DFT results

Crystal, Symmetry, Case, Method, Remark, Result
O-doped Σ7 (0001) twist grain boundary of hcp Ru, -, 0.75 solutes per nm² of boundary, GGA-PBEsol, the same calculation in r2SCAN missed its lab check, "lowest segregation energy E_seg,min with respect to the most stable solute site in bulk Ru (negative if bound) -1.31 eV"
a regular Ga-O bond near the interface of amorphous HfO2 on amorphous InGa3Zn2O8, -, "2.2 Å into the amorphous InGa3Zn2O8 from interface 1, total charge 0, reaction: Ga-O + HF → Ga-F + H-O", HSE, "one path at one site in one model; the bonds that change differ from those named; an end point may not be fully relaxed; more than one step, with one saddle converged; the path dips below its end; the products have a lower arrangement; not checked against measurements", reverse energy barrier 0.58 eV
splitting of chemisorbed CHCHCH into adsorbed CHCHC and a hydrogen adatom on Al-terminated RuAl(100), -, -, harmonic transition-state theory on optB88-vdW//rev-vdW-DF2, the same calculation in rev-vdW-DF2 missed its lab check on barriers, "base-10 logarithm of the forward reaction rate constant in s⁻¹ at 200 °C -3.0; base-10 logarithm of the forward reaction rate constant in s⁻¹ at 300 °C -0.2; base-10 logarithm of the forward reaction rate constant in s⁻¹ at 400 °C 1.8; common logarithm of the rate constant of the back reaction in s⁻¹ per site, at 300 °C and unit coverages 5.7"
"acetylacetone (enol) adsorbed on hydroxylated monoclinic ZrO2(-111), with 4.5 bridging OH per nm²", -, "coverage 0.75 per nm², intact", RPA@PBEsol//r2SCAN+rVV10, "not checked against measurements; at best metastable, as a reacted form is lower in r2SCAN+rVV10; a bond of the surface opens", binding energy to the surface (negative if bound) -1.19 eV
amorphous Ga-Zn oxide (Ga:Zn = 1:1), -, "Ga atom (bonded to 4 O; 3.49 Å from the defect) at interstitial H (charge -1; as H on metal; nearest metals Zn at 1.6 Å, Zn at 1.9 Å, Ga at 2.2 Å, Ga at 3.0 Å and Ga at 3.1 Å)", r²SCAN, "not checked against measurements; a learned potential made the glass; usually not the lowest form at this charge; without the cell's charged background, about 0.2 eV higher per unit of positive charge; with the core hole its sign may differ", initial-state Ga 1s core-level shift (CLS) from the mean Ga binding energy in the defect-free film 0.07 eV; initial-state gallium 1s core-electron binding energy minus that of the same atom without the defect -0.28 eV
aqueous cleavage of the Ge-O bond of GeH3-OH by H2O2 (keeping its O-O bond), -, "microsolvated by 3 extra waters, 1 mol/L etchant, associative route, not the most favorable path found", ωB97M-V/C-PCM//B3LYP-D4, "this method missed its lab check; rough, as a constrained structure stands in for a saddle", Gibbs free energy barrier at 25 °C (largest rise from the reactants or any preceding minimum) 94.6 kJ/mol
Mo(100) with one Mo atom 4.6 Å below the surface replaced by Cu, -, -, rev-vdW-DF2, this method missed its lab check on pure metals, Cu_Mo defect formation energy with chemical potentials from solid Cu and solid Mo 1.29 eV
dissociative electron attachment to gas-phase WCl₅(SH) forming SH⁻ and WCl₅, -, -, B2GP-PLYP-D3(BJ)//ωB97X-D3(BJ), not checked against measurements, minimum energy thermochemically required for the reaction at 0 K -0.51 eV
methylated amorphous SiO₂ with 2.8 Si-CH₃/nm² and 1.4 OH/nm² (model of SiOCH), -, "bis(ethylcyclopentadienyl)ruthenium adsorbed on a full inhibitor layer of bis(dimethylamino)dimethylsilane (bound by SiMe2(NMe2)2 + H* → SiC4H12N* + C2H7N; 0.7 per nm²), 1.45 nm² periodic slab model", optB88-vdW//r2SCAN+rVV10, not checked against measurements; one patch of a glass that a learned potential made; the slab may have a lower form, non-dissociative adsorption energy (negative if bound) -1.03 eV
the reaction SiCl2OCH3* → CH3O* + SiCl2* on Si-terminated NbSi2(10-12), -, -, harmonic transition-state theory on r2SCAN+rVV10//rev-vdW-DF2, the same calculation in rev-vdW-DF2 missed its lab check on barriers, "base-10 logarithm of the forward reaction rate constant in s⁻¹ at 200 °C 6.8; base-10 logarithm of the forward reaction rate constant in s⁻¹ at 300 °C 7.9; base-10 logarithm of the forward reaction rate constant in s⁻¹ at 400 °C 8.7; common logarithm of the rate constant of the back reaction in s⁻¹ per site, at 300 °C and unit coverages 8.9"
Pt₂Al₃, P3̄m1, "(101̄1) single crystal, in-plane transport perpendicular to [1̄21̄0], fully diffuse surface scattering (p = 0)", r2SCAN + a Boltzmann size-effect model, not checked against measurements; its bulk resistivity comes from a calculation that missed its lab check, "ρ(295 K) of a square wire, w = h = 5 nm 64.5 uOhm cm; ρ(295 K) of a square wire, w = h = 10 nm 36.1 uOhm cm; ρ(295 K) of a square wire, w = h = 20 nm 21.7 uOhm cm"
Ti₃Pd₅, P4/mmm, after r2SCAN structural relaxation, r²SCAN, the lattice has imaginary phonons at 295 K in one or more functionals, "specific Sharvin conductance, (001) plane 0.320 ×10¹⁵ S/m²; specific Sharvin conductance, (100) plane 0.612 ×10¹⁵ S/m²; specific Sharvin conductance, (110) plane 0.616 ×10¹⁵ S/m²; specific Sharvin conductance, (101) plane 0.594 ×10¹⁵ S/m²; specific Sharvin conductance, (111) plane 0.608 ×10¹⁵ S/m²"
the gas-phase dissociative ionization e⁻ + SbMe2(NHMe) → SbMe2 + NHMe⁺ (rearranged) + 2 e⁻, -, -, CCSD(T)//ωB97X-D3(BJ), not checked against measurements, minimum energy thermochemically required for the reaction at 0 K 8.49 eV
amorphous InGaZnO_x (In/Ga/Zn molar ratio 5/1/6), -, "Zn atom (bonded to 4 O at 1.94 to 2.07 Å), no defects, quench #4", r²SCAN, such values missed their lab check; a learned potential made the glass, C_Q (e²qQ/h) of ⁶⁷Zn -23.8 MHz; asymmetry parameter of the nuclear quadrupole interaction 0.43
electron-attachment-induced cleavage of vapor-phase SiF₄ into neutral SiF₃ and the atomic fluorine anion, -, -, r2SCAN-D4//ωB97X-D3(BJ), not checked against measurements, minimum energy thermochemically required for the reaction at 0 K 3.56 eV
amorphous InGaZnO4 (cooled at 3 K/ps), -, "O atom (bonded to 2 Ga and 1 Zn; 3.95 Å from the defect) at interstitial H (charge -1; as a hydroxyl; nearest metals Zn at 2.4 Å, Ga at 2.5 Å, In at 2.6 Å, In at 2.7 Å and Zn at 3.0 Å)", HSE06 on r2SCAN geometries, "such values missed their lab check; a learned potential made the glass; it may ionize in a larger cell; metals trap two of the electrons, and in HSE06 such forms are almost never as stable as charge +1; includes a lasting rearrangement of the glass", NQCC C_Q for ¹⁷O 4.99 MHz
bare W(110) versus amorphous Si3N4 with 4.3 NH2 and 4.3 NH per nm², -, "initial uptake of HfCl4 after the inhibitor trimethoxy(phenyl)silane (100 Pa; a full layer wherever it stays), precursor at 10 Pa", transition-state theory on optB88-vdW//r2SCAN+rVV10 (no better than guessing on published processes), "r2SCAN+rVV10 missed its lab check on sticking probabilities; first steps on ideal surfaces, not a film's selectivity; one patch of a glass that a learned potential made; the slab has a lower form; this approach missed its lab check on selectivity; uptake on Si3N4 may be too high; uptake on W(110) may be too high", log10 of the uptake selectivity for W(110) over Si₃N₄ (ratio of rates) at 150 °C 0.0; log10 of the uptake selectivity for W(110) over Si₃N₄ (ratio of rates) at 250 °C 0.0; log10 of the uptake selectivity for W(110) over Si₃N₄ (ratio of rates) at 350 °C -0.5
excess Na atom in non-crystalline Si₄O₅N₂, -, "charge state 0, averaged over the lowest-energy site in each cell", r²SCAN, this method missed its lab check; a learned potential made the glass; charge or spin leaves the guest in some cells, nearest-neighbor distance of Na 2.32 Å
gaseous ZnEt(SMe), -, name: ethyl(methanethiolato)zinc, ωB97X-D3(BJ), -, charge on the Zn atom from Hirshfeld population analysis (HPA) 0.46 e; ethyl group Hirshfeld charge q(Et) -0.21 e; Hirshfeld charge on the methanethiolato ligand -0.26 e
Al/Ni-terminated NiAl(110) with adsorbed B2, -, -, r2SCAN+rVV10//rev-vdW-DF2, the same calculation in rev-vdW-DF2 missed its lab check; the surface itself rearranges, formation energy relative to BH₃(g) and H₂(g) -0.81 eV
211 MAX phase vanadium aluminum carbide, -, -, LAK, not checked against measurements, "total Fermi surface area, summed over both spins 26.5 Å⁻²; ⟨v_F⟩ 4.08 ×10⁵ m/s; density of states at the Fermi level 0.605 states/(eV atom)"
gaseous GaEt, -, name: ethylgallium, binary-encounter-Bethe (BEB) theory on Hartree-Fock orbitals with an ωB97M-V threshold, not checked against measurements, total electron-impact ionization cross section at 50 eV 9.11 Å²; total electron-impact ionization cross section at 70 eV 9.40 Å²; total electron-impact ionization cross section at 100 eV 8.99 Å²; total electron-impact ionization cross section at 200 eV 7.07 Å²; total electron-impact ionization cross section at 500 eV 4.26 Å²; total electron-impact ionization cross section at 1000 eV 2.65 Å²
clean Si(001) 2×1, -, "reaction SiHCl3(g) → SiCl3* + H* (dissociative adsorption) at neighbouring atoms of two dimers in one row (bare Si and bare Si), 2.36 nm² simulation cell", RPBE//r2SCAN+rVV10, not checked against measurements, "adsorption energy prior to reaction, negative for binding 0.17 eV"
electron-attachment-induced fragmentation of vapor-phase ScCl₃(PH₃) into ScCl₂(PH₃)⁻ and neutral Cl, -, -, CCSD(T)//ωB97X-D3(BJ), not checked against measurements; a ground state's spin is unsure, minimum energy thermochemically required for the reaction at 0 K 4.67 eV
"stack of α-In2Se3-type Ga2Se3 (fourfold side up), α-In2Se3-type Ga2Se3 (fourfold side down) and α-In2Se3-type Ga2Se3 (fourfold side down) (bottom to top) in AcBbA BaAcB AbBcA stacking", -, "stacking order: bottom → top, anions: uppercase", HSE06-D3(BJ) on r2SCAN+rVV10 geometries, not checked against measurements, ΔV (top vacuum − bottom vacuum) -1263.9 mV; out-of-plane 2D polarization (positive upward) -11.191 pC/m
monoclinic hafnium oxide, -, "Ba_Hf center, spin state with total moment 1 μB for defect charge +1 and 0 μB for defect charge 0", HISS, such values missed their lab check, "photon energy of vertical emission on electron capture at charge +1, if radiative 3.88 eV"
"indium gallium oxide (amorphous, 3 In per 1 Ga)", -, "O atom (of a hydroxyl; neighbours Ga at 1.93 Å (which has 4 O), In at 2.23 Å (6 O); H at 0.980 Å; 0.98 Å from the defect) at interstitial H (charge +1; as a hydroxyl; nearest metals Ga at 2.5 Å, In at 2.7 Å, Ga at 2.9 Å, Ga at 3.2 Å and In at 3.2 Å), broadening of 1 eV, energy axis shifted so the ZnO peak matches experiment", r2SCAN with a full core hole, not checked against measurements; a learned potential made the glass, maximum cross section σ_max of the sole O K-edge absorption peak 1.49 Mb
a free-standing (11-20) film of 10 cation layers cut from wurtzite (P63mc) ZnO, -, bare, r2SCAN+rVV10, not checked against measurements; the k-mesh can miss a band edge, bulk-referenced electron affinity (average of the two surfaces) 5.06 eV
bcc W Σ33(118)[11̄0] STGB, -, -, r²SCAN, -, "largest interstitial void radius, measured to the nearest nucleus 2.25 Å"
gas-phase EI fragmentation pathway NbCl₅(AsH₃) + e⁻ → [NbCl₅]⁺ + AsH₃ + 2e⁻, -, -, ωB97M-V//ωB97X-D3(BJ), not checked against measurements, minimum energy thermochemically required for the reaction at 0 K 10.61 eV
C, Fd-3m, "in tension along [221], other stresses relaxed", RPBE, -, true tensile stress at 13.2% strain 83.5 GPa; true tensile stress at 13.8% strain 83.1 GPa; true tensile stress at 14.4% strain 82.5 GPa; true tensile stress at 15% strain 77.8 GPa
"indium gallium oxide (amorphous, 1 In per 1 Ga)", -, "Ga atom (bonded to 5 O; 3.83 Å from the defect) at an O vacancy (charge +2; the missing O was bonded to 3 In and 1 Ga; nearest metals In at 2.2 Å, Ga at 2.3 Å, In at 2.5 Å, In at 2.6 Å and Ga at 3.8 Å)", HSE06 on r2SCAN geometries, such values missed their lab check; a learned potential made the glass, ⁷¹Ga quadrupole coupling constant (C_Q) 20.1 MHz